Computed values

* Cu2ZnTiS4 [Pmn21]: PBE (remark: doubtful: it includes the strain energy of another functional's geometry) energy relative to the I-42m structure 1.39 meV/atom
* Cu2HgSnS4 [Pmn21]: r²SCAN energy relative to the I-42m structure 3.81 meV/atom
* BaSrZr2O6 [P4/mmm]: PBEsol energy relative to the I-42m structure 16.49 meV/atom
* defect chalcopyrite cadmium indium selenide [I-4]: PET-MAD-S 1.6 (machine-learned potential) energy relative to the I-42m structure -3.42 meV/atom
* NaLaZr2O6 [Imm2]: AM05 (remark: doubtful: it includes the strain energy of another functional's geometry) energy relative to the I-42m structure -14.75 meV/atom